Calculated properties

InBiGaAlSb4 (Aem2) | LDA | density of states N(E) averaged over approximately E$_F$ ± 0.4 eV 0.268 states/eV per atom
TiVSi$_2$ (Pmmm, no. 47) | MACE-MPA-0 (machine-learned potential) | average volume per atom 14 Å³ per atom
AlGaPSb (I2$_1$2$_1$2$_1$, no. 24) | PBE | lowest optical phonon frequency at Γ (imaginary shown as negative) 78.20 cm⁻¹
GaLiCs$_2$I$_6$ (P4/mmm, no. 123) | SevenNet-l3i5 (machine-learned potential) | ΔE$_f$ -1.1 eV per atom
Al$_4$PAs$_2$Sb (Pmm2, no. 25), +1% [001] uniaxial strain | HSE06@PBE | computed energy band gap 1.5 eV
SnSiO$_4$ (F-43m, no. 216) | PBEsol | effective mass of electrons 0.49 m_0
AlInN$_2$ (C2, no. 5) | PBEsol | calculated density 5.737 g/cm³ | avg. NN distance r$_{NN}$ 1.952 angstrom | cell length a 9.867 angstrom | lattice parameter b 6.069 angstrom | c-axis lattice parameter 5.831 angstrom | interaxial angle β in the conventional cell 122.4 deg
1T-platinum(IV) selenide, -1% [1-100] uniaxial strain | PBE+D3(BJ) | density of states N(E) averaged over approximately E$_F$ ± 0.2 eV 0.238 states/eV per atom | E(ε) − E(0) 0.835 meV per atom | uniaxial stress σ (positive in tension) -1.341 GPa